{"compound": "SnO on HfS2", "method": "r2SCAN+rVV10 with HSE06 band edges", "remark": "this method failed a lab check: barrier for holes", "VBO (HfS2 relative to SnO) [eV]": -0.637}
{"compound": "cubic LaNi2(111)/cubic InSb(110) interface, fit 2", "method": "r2SCAN+rVV10", "remark": "this method failed a lab check: work of separation", "W_sep [J/m²]": 2.11}
{"compound": "antifluorite Na2O(110) on top of tetragonal BaTiO3(110), fit 2", "method": "r2SCAN+rVV10 with HSE06 band edges", "VBO (Na2O relative to BaTiO3) [eV]": -1.14, "CBO (Na2O relative to BaTiO3) [eV]": -0.832}
{"compound": "trigonal La2O3(0001) on top of tetragonal CuInSe2(101)", "method": "r2SCAN+rVV10 with HSE06 band edges", "VBO (La2O3 relative to CuInSe2) [eV]": -1.63, "CBO (La2O3 relative to CuInSe2) [eV]": 2.90}
{"compound": "CaCu5-type ThIr5(10-10)/trigonal PtSe2(0001) interface", "method": "r2SCAN+rVV10", "W_sep [J/m²]": 2.10, "shortest film–substrate distance [Å]": 2.45, "contact potential difference [eV]": -1.18}
{"compound": "Cmc21 SrBi2Ta2O9(100) on I4/mmm Sr3Ti2O7(001)", "method": "r2SCAN+rVV10 with HSE06 band edges", "VBO (SrBi2Ta2O9 relative to Sr3Ti2O7) [eV]": -0.609, "CBO (SrBi2Ta2O9 relative to Sr3Ti2O7) [eV]": -0.326}
{"compound": "cubic ZrOS(100)/cubic SrTiO3(100) interface, fit 2", "method": "r2SCAN+rVV10", "W_sep [J/m²]": 2.45, "shortest film–substrate distance [Å]": 1.91, "interface dipole barrier [eV]": -0.879}
{"compound": "hexagonal TaB2(10-12)/wurtz-stannite AgCd2GaS4(100) interface", "method": "r2SCAN+rVV10", "shortest film–substrate distance [Å]": 2.41, "interface dipole barrier [eV]": -0.537}
{"compound": "hexagonal Zn(0001)/trigonal BaMg2Sb2(0001) interface", "method": "r2SCAN+rVV10", "remark": "this method failed a lab check: work of separation", "W_sep [J/m²]": 0.777}
{"compound": "cubic NaF(100) on top of cubic Rb2O(110)", "method": "r2SCAN+rVV10 with HSE06 band edges", "VBO (NaF relative to Rb2O) [eV]": -4.69, "CBO (NaF relative to Rb2O) [eV]": 1.40}
{"compound": "hexagonal CuS(0001)/hexagonal BN(0001) interface", "method": "r2SCAN+rVV10", "shortest film–substrate distance [Å]": 2.90, "interface dipole barrier [eV]": 0.503}
{"compound": "cubic V3Ge(110)/hexagonal Zn(0001) interface, fit 2", "method": "r2SCAN+rVV10", "W_sep [J/m²]": 3.44, "shortest film–substrate distance [Å]": 2.56, "contact potential difference [eV]": -0.401}
{"compound": "Rh(111)/Al-terminated γ-LiAlO2-type LiAlO2(101)", "method": "r2SCAN+rVV10", "film–substrate separation [Å]": 1.70}
{"compound": "AlOCl on In2Se3-tet", "method": "r2SCAN+rVV10 with HSE06 band edges", "remark": "this method failed a lab check: barrier for holes", "VBO (In2Se3-tet relative to AlOCl) [eV]": 3.41}
{"compound": "hexagonal Sm(0001)/trigonal TiS2(0001) interface", "method": "r2SCAN+rVV10", "shortest film–substrate distance [Å]": 2.66, "interface dipole barrier [eV]": -2.49}
{"compound": "Pnnm OsP2(101) on I-42d CuGaSe2(101)", "method": "r2SCAN+rVV10", "W_sep [J/m²]": 1.36, "shortest film–substrate distance [Å]": 2.26, "interface dipole barrier [eV]": 0.399}